DFT results

- Sn4S7Se (Pm), +3% uniaxial strain along [100]: HSE06@PBE calculated E_gap 1.3 eV
- NaMgBO3 (C2/c): GGA-PBEsol calculated E_gap 3.7 eV